Simulation summary

formula; space group; theory; result
Sr2Pt2GaAl; Ibam; r2SCAN; "ε_2^inter(0.5 eV) 31; ε_2^inter(0.75 eV) 23; ε_2^inter(1 eV) 21; ε_2^inter(1.25 eV) 18; ε_2^inter(1.5 eV) 13; ε_2^inter(2 eV) 9.8"
La3In4Si; I4/mcm; r2SCAN; "ε_2^inter(0.5 eV) 83; ε_2^inter(0.75 eV) 55; ε_2^inter(1 eV) 36; ε_2^inter(1.25 eV) 26; ε_2^inter(1.5 eV) 20; ε_2^inter(2 eV) 16"
Nb2AuB2; Cmmm; r2SCAN; "ε_2^inter(0.5 eV) 32; ε_2^inter(0.75 eV) 35; ε_2^inter(1 eV) 29; ε_2^inter(1.25 eV) 27; ε_2^inter(1.5 eV) 24; ε_2^inter(2 eV) 19"
Cr2P; P-62m; r2SCAN; "ε_2^inter(3 eV) 17; ε_2^inter(5 eV) 8.3"
Sc8Ge3BiTe4; R-3m; r2SCAN; "ε_2^inter(3 eV) 12; ε_2^inter(5 eV) 7.7"
Sr2Ir2AlSi; P4mm; r2SCAN; "ε_2^inter(3 eV) 7.5; ε_2^inter(5 eV) 4.6"
URh2B2C; I4/mmm; r2SCAN; "ε_2^inter(0.5 eV) 34; ε_2^inter(0.75 eV) 37; ε_2^inter(1 eV) 37; ε_2^inter(1.25 eV) 34; ε_2^inter(1.5 eV) 28; ε_2^inter(2 eV) 25"
PtInSn; F-43m; r2SCAN; "ε_2^inter(0.5 eV) 30; ε_2^inter(0.75 eV) 25; ε_2^inter(1 eV) 17; ε_2^inter(1.25 eV) 14; ε_2^inter(1.5 eV) 13; ε_2^inter(2 eV) 12"
Sc4Pd3Ag; P4/mmm; r2SCAN; "ε_2^inter(0.5 eV) 41; ε_2^inter(0.75 eV) 21; ε_2^inter(1 eV) 17; ε_2^inter(1.25 eV) 10; ε_2^inter(1.5 eV) 6.6; ε_2^inter(2 eV) 5.1"
MnIr3; Pm-3m; r2SCAN; "ε_2^inter(3 eV) 22; ε_2^inter(5 eV) 7.4"
RhIrZn2; Cm; r2SCAN; "ε_2^inter(0.5 eV) 39; ε_2^inter(0.75 eV) 38; ε_2^inter(1 eV) 34; ε_2^inter(1.25 eV) 35; ε_2^inter(1.5 eV) 33; ε_2^inter(2 eV) 27"
Y5Mg4Al; P4/mmm; r2SCAN; "ε_2^inter(3 eV) 11; ε_2^inter(5 eV) 5.5"
MgIr2In2; Immm; r2SCAN; "ε_2^inter(3 eV) 6.4; ε_2^inter(5 eV) 11"
MgRh4Zn2Sn; R-3m; r2SCAN; "ε_2^inter(3 eV) 9.6; ε_2^inter(5 eV) 6.7"
BaCu4SbAs2; P4/mmm; r2SCAN; "ε_2^inter(3 eV) 7.8; ε_2^inter(5 eV) 7.8"
Ca2InBi6; C2/m; r2SCAN+rVV10; "ε_2^inter(3 eV) 12; ε_2^inter(5 eV) 5.5"